First-principles data

Compound  Space group  Functional  Result
YRhPO  P4/nmm  r2SCAN meta-GGA  average partial charge on yttrium by Bader partitioning 2.14 e; average partial charge on rhodium by Bader partitioning -0.26 e; average partial charge on phosphorus by Bader partitioning -0.46 e; average partial charge on oxygen by Bader partitioning -1.42 e
Cs2Th2SnTe6  C2/m  r2SCAN+rVV10  average partial charge on cesium by Bader partitioning 0.79 e; average partial charge on thorium by Bader partitioning 2.05 e; average partial charge on tin by Bader partitioning 0.77 e; average partial charge on tellurium by Bader partitioning -1.07 e